Simulation summary

According to HSE, zinc-blende GeSi has a computed direct gap Eg^dir of 2.55 eV.
According to r²SCAN, a (10-12) slab of hexagonal PtMn3 (P6_3/mmc, hexagonal) has a work function φ of 3.93 eV.
At the r²SCAN level, a (100) slab of monoclinic AlCoSi (P2_1/m, monoclinic) (non-spin-polarized) shows a work function φ of 4.55 eV.
According to r²SCAN+rVV10, monoclinic Sn5Se7 (C2/m, monoclinic) has a volumetric mass density of 5.94 g/cm^3, a decomposition energy ΔEd (compound minus competing phases) of 28 meV atom⁻¹, an atomisation energy per atom of 3.45 eV atom⁻¹ and a density of states at the Fermi level of 0.19 per eV per atom.
According to r²SCAN+U, monoclinic Ti2CuO5 (C2/c, monoclinic) has an elastic shear modulus of 68 GPa and an elastic modulus (E) of 180 GPa.
According to r²SCAN, orthorhombic AlCo3Fe2 (Cmmm, orthorhombic) has an elastic shear modulus of 122 GPa and an elastic modulus (E) of 306 GPa.
At the HSE level, CsDy2Ag3Te5 (Cmcm) (remark: 4f levels left out) shows a computed bandgap energy of 1.63 eV.
According to the RPA on the volume (on r²SCAN's orbitals), LaTh2Si6 (P6/mmm) has a volume in the random-phase approximation of 20.52 A^3/atom.
According to r²SCAN, Sr3Ni4Zn4 (Immm) has a volume per atom of 18.9 A^3/atom.
According to r²SCAN, monoclinic Ti4N (C2/m, monoclinic) has a net magnetic moment μ of 0.00 Bohr magnetons per atom.
At the r²SCAN level, MgAu3Ga2 (P-3m1) shows a volume per atom of 17.2 A^3/atom.
At the r²SCAN level, tetragonal In8Mg (I4/mmm, tetragonal) shows a ΔEf of -0.03 eV atom⁻¹.
At the r²SCAN level, tetragonal Al4Ni15V (P4/mmm, tetragonal) shows a computed bandgap energy of 0.00 eV.
At the diffusion Monte Carlo on cohesion (with LDA's fixed nodes, against r²SCAN+rVV10) level, orthorhombic Li2Si2O5 (lithium disilicate) (Ccc2, orthorhombic) shows a diffusion Monte Carlo correction to the cohesive energy of -0.04 eV atom⁻¹.
According to r²SCAN, hexagonal NiCo5 (P-62m, hexagonal) has a volume per atom of 10.6 A^3/atom.
According to r²SCAN, Zr2S (Pnnm) has a K0 of 136 GPa.